First-principles data

Compound	Symmetry	Case	Method	Remark	Isotropic ²⁹Si hyperfine coupling a [MHz]	Axial ²⁹Si hyperfine coupling b (A∥ = a + 2b) [MHz]
Si	-	interstitial copper atom (Cu_i), charge 0, spin 1/2, about Td symmetry, nucleus: Si with 4 Si at 2.36 Å, 7.09 Å from the atom with the most spin, mean of 4 alike	HSE06	probably depends on the cell's size; rough, as it's sensitive to the k-mesh; the isotropic part lacks core polarization	-6.62	-0.06
4H-SiC	P63mc	Ti on Si's site next to interstitial N, 4H polytype, charge 0, spin 1/2, on the quasi-cubic site of Si, about Cs symmetry, nucleus: Si with 4 C at 1.85 to 1.90 Å, 4.14 Å from the atom with the most spin, mean of 2 alike	DD-PBE0 on HSE06 geometries	the isotropic part lacks core polarization	-9.49	-1.55